Computed values

[r²SCAN+SOC] NbWAlC (P-3m1), point defect Hg_Al, 1 of 8 replaced: substitution energy E_sub = 1.06 eV
[DFT-LDA] PtPd2Te4Se2 (Cm), S substituting for Se (next to 3 Pd), 1 in 6 (remark: doubtful: it includes the strain energy of another functional's geometry): substitution energy E_sub = -0.06 eV
[MACE-MPA-0 (machine-learned potential)] TaB2 (P-3m1), point defect Rh_Ta, 1 of 18 replaced: substitution energy E_sub = 1.96 eV
[r²SCAN+SOC] In2AlAs2Sb (I-4m2), point defect S_As, 1 of 10 replaced (remark: doubtful): substitution energy E_sub = 0.04 eV
[GGA-PBEsol] Ti2PtPdIn2 (P-6m2), point defect Zn_In (next to 3 Pd, 2 Pt and 6 Ti), 1 of 12 replaced: substitution energy E_sub = -0.01 eV
[optB88-vdW] Sr2MgIr4Sb3 (C222), point defect Pd_Ir (site 1 of 3), 1 of 12 replaced (remark: doubtful: it includes the strain energy of another functional's geometry): substitution energy E_sub = -0.68 eV
[SevenNet-0 (machine-learned potential)] SrTcO3 (C2/m), point defect Bi_Tc, 1 of 6 replaced: substitution energy E_sub = 1.31 eV
[GGA-PBEsol] Mg3N2 (Ia-3), W substituting for Mg, 1 in 24: substitution energy E_sub = 4.37 eV
[BEEF-vdW] CaTiF6 (C2/m), Lu substituting for Ca, 1 in 4 (remark: doubtful: it includes the strain energy of another functional's geometry): substitution energy E_sub = -0.22 eV
[r²SCAN] zinc-blende BeSe (F-43m), Bi substituting for Se, 1 in 27: substitution energy E_sub = 4.41 eV
[optB88-vdW] Hf6PtSn (Pm-3), Au substituting for Pt, 1 in 4 (remark: doubtful: it includes the strain energy of another functional's geometry): substitution energy E_sub = 0.88 eV
[vdW-DF-C09] MnGa4 (R-3m), point defect Ta_Mn, 1 of 6 replaced (remark: doubtful: it includes the strain energy of another functional's geometry): substitution energy E_sub = 0.71 eV
[LAK] CdB2GeO6 (R-3), point defect Sb_Cd, 1 of 4 replaced (remark: doubtful: it includes the strain energy of another functional's geometry): substitution energy E_sub = 4.19 eV
[HSE] monazite-type CaSO4 (P21/c), point defect Te_S, 1 of 4 replaced (remark: doubtful): substitution energy E_sub = 4.05 eV
[r²SCAN] hcp Al (P63/mmc), point defect As_Al, 1 of 36 replaced (remark: doubtful): substitution energy E_sub = 0.70 eV
[r²SCAN] TaNbMoAl9 (Fmm2), Fe substituting for Al (next to 8 Al, 2 Nb and 2 Ta), 1 in 27: substitution energy E_sub = 0.30 eV
[PET-OMat-S (machine-learned potential)] Mg15Y (P-6m2), point defect Cu_Mg (site 1 of 5), 1 of 45 replaced: substitution energy E_sub = 0.35 eV
[MACE-MPA-0 (machine-learned potential)] Nb6CP2 (C2/m), Ta substituting for Nb (14-fold site), 1 in 18: substitution energy E_sub = 0.06 eV
[MS1] MoN (P31c), As substituting for Mo (site 1 of 2), 1 in 24 (remark: doubtful: it includes the strain energy of another functional's geometry): substitution energy E_sub = 4.20 eV
[WC] Sr2PbSnO6 (P21/c), point defect Bi_Pb, 1 of 4 replaced: substitution energy E_sub = -0.13 eV
[PET-OMat-S (machine-learned potential)] La3Co2Ni4 (C2/m), point defect Y_La (site 2 of 2), 1 of 9 replaced: substitution energy E_sub = -0.17 eV
[r²SCAN] ordered Si1.5Ge0.5C (P1), point defect P_Si (site 1 of 6), 1 of 12 replaced: substitution energy E_sub = 1.47 eV
[PET-OMat-S (machine-learned potential)] wurtz-kesterite Li2ZnGeSe4, point defect Sb_Se (site 3 of 4), 1 of 16 replaced: substitution energy E_sub = 2.27 eV
[r²SCAN] La4RhIn (C2/c), point defect Cd_In, 1 of 4 replaced: substitution energy E_sub = 0.71 eV
[r²SCAN] rock-salt InAs, point defect P_As, 1 of 16 replaced: substitution energy E_sub = 0.13 eV
[DFT-LDA] ordered PbSe0.5Te0.5 (Pmmn), point defect Sb_Te, 1 of 8 replaced (remark: doubtful: it includes the strain energy of another functional's geometry): substitution energy E_sub = 1.01 eV
[r²SCAN+SOC] Ba3LaSn2O9 (P-3m1), point defect Al_Sn, 1 of 4 replaced: substitution energy E_sub = -1.10 eV
[HSE] Ba6PtSb2 (P31m), Pb substituting for Sb, 1 in 6 (remark: doubtful: it includes the strain energy of another functional's geometry): substitution energy E_sub = 1.04 eV
[SevenNet-l3i5+D3(BJ) (machine-learned potential)] Lu2O3 (R-3c), point defect N_O, 1 of 18 replaced: substitution energy E_sub = 5.49 eV
[GGA-PBEsol] Pt5PdCu6 (P2/m), Al substituting for Pt (next to 8 Cu and 4 Pt), 1 in 10: substitution energy E_sub = -1.94 eV
[MS-PBEl] RuCo2PtAl4 (C2/m), Zn substituting for Co, 1 in 8 (remark: doubtful: it includes the strain energy of another functional's geometry): substitution energy E_sub = 1.13 eV
[DFT-LDA] Zr3Te2 (I4/mmm), point defect Se_Te, 1 of 10 replaced (remark: doubtful: it includes the strain energy of another functional's geometry): substitution energy E_sub = -0.81 eV